{"compound": "α-V2O5", "space_group": "Pmmn", "system": "-1.5% biaxial strain in the (100) plane", "method": "r2SCAN", "longest V bond length in the first coordination shell [Å]": 1.999, "strain component in the direction normal to (100) [%]": 0.911}
{"compound": "Li3EuBi2S6", "space_group": "#12", "method": "r2SCAN", "softest optical mode frequency at q = 0 (negative if unstable) [cm^-1]": -166.4}
{"compound": "LuHgOS", "space_group": "Cmme", "method": "PBEsol", "average volume per atom [Å³ per atom]": 18.2}
{"compound": "HfSSe", "space_group": "#156", "system": "8 GPa", "method": "r2SCAN+D3(BJ)", "calculated VBM–CBM gap [eV]": 0.29}
{"compound": "ordered Cs0.5Rb0.5ZnP", "space_group": "#164", "method": "vdW-DF", "average volume per atom [Å³ per atom]": 29.0}
{"compound": "Ba2CaZn3O3S3", "space_group": "#146", "system": "(0001) plane strained biaxially by -4.5%", "method": "r2SCAN", "softest optical mode frequency at q = 0 (negative if unstable) [cm^-1]": 58.95, "one-third of the trace of the high-frequency dielectric tensor": 4.629, "long-wavelength index of refraction (isotropic average)": 2.151, "refractive index difference ne − no": -0.154}
{"compound": "Co4AlIn2Ge", "space_group": "Pmmm", "system": "+3% biaxial strain in the (001) plane", "method": "GAM", "density of electronic states g(E) within roughly 0.2 eV on either side of the Fermi level [states/eV per atom]": 0.787, "spin polarization near the Fermi level [%]": -33.94, "largest local magnetic moment (spin contribution) [Bohr magnetons]": 0.822, "E_strained − E_unstrained [meV atom⁻¹]": 21.04, "direction-averaged in-plane stress σip (positive for tension) [GPa]": 7.833}
{"compound": "Ga3AlNAs3", "space_group": "#25", "system": "with the lattice vectors of Ga3AlNP3", "method": "r2SCAN", "remark": "without LO-TO splitting", "highest-frequency Γ mode without LO–TO splitting [cm^-1]": 491}
{"compound": "SrScGa", "space_group": "#129", "system": "with the lattice vectors of SrScSn", "method": "PBEsol", "density of electronic states g(E) within roughly 0.2 eV on either side of the Fermi level [states/eV per atom]": 0.756, "direction-averaged Drude plasma frequency [eV]": 1.788, "Drude ħω_p (ab-plane component) [eV]": 1.837, "ħω_p,c [eV]": 1.687, "direction-averaged resistivity scaling figure of merit (ρ0λ) [10⁻¹⁶ Ω m²]": 42.60, "bulk resistivity × MFP, basal plane [10⁻¹⁶ Ω m²]": 37.03}
{"compound": "Ag5InSb", "space_group": "#123", "method": "PET-OMat-S (machine-learned potential)", "Voigt–Reuss–Hill shear modulus [GPa]": 13.22, "VRH-averaged elastic modulus E [GPa]": 37.19, "elastic stiffness coefficient c11 [GPa]": 70.27, "elastic stiffness coefficient c12 [GPa]": 63.39, "elastic stiffness coefficient c13 [GPa]": 62.78, "elastic stiffness coefficient c33 [GPa]": 80.95}
{"compound": "epsilon-Ag3Sn", "space_group": "Pmmn", "observed": "band gap 0 eV (a metal, no gap)", "method": "HISS", "calculated VBM–CBM gap [eV]": 0.00}
{"compound": "Zr4PdAg", "space_group": "I422", "method": "PET-OMAD-S (machine-learned potential)", "softest optical mode frequency at q = 0 (negative if unstable) [cm^-1]": 63.51}
{"compound": "YBiO2I2", "space_group": "#99", "method": "r2SCAN+D3(BJ)", "calculated direct band gap [eV]": 2.695}
{"compound": "HgGa4P4Se", "space_group": "#160", "method": "HSE06", "average volume per atom [Å³ per atom]": 21.8}
{"compound": "Ir4PtAl5", "space_group": "#123", "method": "PET-MAD-S 1.6 (machine-learned potential)", "remark": "doubtful: it relaxed to a cell whose proportions differ from the given one's by over 8%; without LO-TO splitting", "highest-frequency Γ mode without LO–TO splitting [cm^-1]": 421}
{"compound": "CsNa4CuO2Se", "space_group": "#123", "method": "mBEEF", "formation energy [eV atom⁻¹]": -1.13}